Computed values

trigonal TiSi$_{2}$C$_{3}$ [P3m1, #156], neutral Si-on-C antisite (next to 1 Si and 3 Ti), 54-atom cell by HSE => calculated largest energy gap near the Fermi level 1.521 eV, calculated energy gap between occupied and unoccupied states 1.521 eV
(0001) hexagonal Co$_{4}$Ni$_{3}$ surface [P6$_{3}$/m, #176], 9.9 Å film by GGA-PBEsol (remark: doubtful) => spin polarisation near the Fermi level -71.84 %
rhombohedral Rb$_{3}$BiF$_{6}$ [R3, #146], neutral Rb monovacancy (site 2 of 3), 30-atom cell, from the pure elements by WC (remark: doubtful: it includes the strain energy of another functional's geometry) => defect formation enthalpy ΔH$_{f}$ 5.3 eV
Heusler TiCu$_{2}$Al, Ta on the Ti site, 1 in 8 by r²SCAN => electronic DOS in a window of about ±0.4 eV centered on the Fermi energy 0.416 states/eV per atom
(110) tetragonal CrRu$_{5}$Al$_{4}$ surface [P4/mmm, #123], 4.2 Å film by GGA-PBEsol => maximum atom-resolved spin moment 0.474 μ_B
tetragonal BaGaAlS$_{4}$ [P4/nbm, #125] by SCAN+rVV10 => cell volume per atom 25 Å3/atom
cubic Mo$_{6}$IrPt [Pm-3, #200], Cu on the Ir site, 1 in 4 by PET-OMat-S (machine-learned potential) => ΔE$_{sub}$ 1.1 eV
hexagonal Ga$_{3}$AlSe$_{3}$S [P6$_{3}$mc, #186], Ge on the Al site, 1 in 6 by PBEsol+D3 (remark: doubtful) => M$_{tot}$ per cell 0.162 μ_B, maximum atom-resolved spin moment 0.021 μ_B
tetragonal RbCuCl$_{3}$ [I4/mmm, #139], neutral Rb monovacancy, 40-atom cell by HSE12s => calculated energy gap between occupied and unoccupied states 0.000 eV, M$_{tot}$ per cell 1 μ_B
rhombohedral MgPb$_{3}$S$_{2}$Se$_{2}$ [R-3m, #166] by GGA-PBEsol (remark: doubtful: the gap is so narrow that the bands may be crossed or inverted) => calculated direct gap E$_{g}$,dir 0.474 eV
monoclinic La$_{4}$IrSe$_{2}$S [P2/m, #10] by HSE => electronic DOS in a window of about ±0.4 eV centered on the Fermi energy 0.495 states/eV per atom
Cu3Ge [P63/mmc], (10-10) surface, 13.6 Å film by vdW-DF2 (remark: doubtful: it includes the strain energy of another functional's geometry) => surface energy per unit area 0.3 J/m2
monoclinic CdZn$_{4}$Te$_{5}$ [Cm, #8], neutral Te monovacancy (site 2 of 5), 30-atom cell by HSE => calculated largest energy gap near the Fermi level 2.267 eV, calculated energy gap between occupied and unoccupied states 2.267 eV
tetragonal Hf$_{2}$CuIn [I4/mmm, #139] by PET-OMat-S (machine-learned potential) => cell volume per atom 19 Å3/atom
tetragonal SrAu$_{3}$Ga [P4/nmm, #129] by GGA-PBEsol => cell volume per atom 22 Å3/atom
tetragonal La$_{2}$Sc$_{4}$Ge$_{3}$O$_{2}$ [I4/mmm, #139] by GGA-PBEsol => cell volume per atom 20 Å3/atom
monoclinic ZrSn$_{3}$S$_{4}$Se$_{4}$ [C2/m, #12], Cl on the S site (next to 3 Sn), 1 in 8 by r²SCAN => lattice parameter a 13.16 Å, b-axis lattice constant 7.554 Å, c-axis length 7.708 Å, mean distance between the dopant and its 3 nearest neighbours 2.805 Å, volume change per atom 1.107 %
trigonal IrAgCu$_{2}$Al$_{4}$ [P3m1, #156], neutral O interstitial defect, 32-atom cell by HISS => electronic DOS in a window of about ±0.4 eV centered on the Fermi energy 0.206 states/eV per atom
BaMnCoP2, (100) film, about 8 Å thick by PBEsol+DMFT => calculated bandgap energy 0.0 eV
monoclinic Ga$_{4}$AlBAs$_{4}$Sb$_{2}$ [Cm, #8] by HSE => G$_{VRH}$ 48.35 GPa, Young's modulus E in the Hill approximation 118.6 GPa, excess enthalpy over a mechanical mixture of Imm2 Ga$_{2}$BAs$_{2}$Sb and Imm2 Ga$_{2}$AlAs$_{2}$Sb 19.35 meV atom⁻¹, ν$_{VRH}$ 0.227, empirically predicted hardness H$_{V}$ 7.301 GPa, longitudinal wave velocity of the polycrystalline aggregate 5.140 km s⁻¹
3R-CuGaO$_{2}$, Be on the Cu site, 25% Be by r²SCAN => lattice parameter a 3.025 Å, c-axis length 16.81 Å, mean distance between the dopant and its 2 nearest neighbours 1.534 Å, volume change per atom 1.137 %
monoclinic Cd$_{2}$Hg$_{2}$SSe$_{3}$ [Pm, #6] by r²SCAN => lattice parameter a 7.035 Å, b-axis lattice constant 4.311 Å, c-axis length 7.466 Å
(10-10) trigonal Nb$_{3}$W$_{2}$Mo$_{4}$ surface [P-3m1, #164], 11.7 Å film by HSE (remark: doubtful: it includes the strain energy of another functional's geometry) => surface energy per unit area 3.4 J/m2
cubic TaMn$_{2}$Si [Fm-3m, #225] by SevenNet-0 (machine-learned potential) => bulk elastic modulus 227 GPa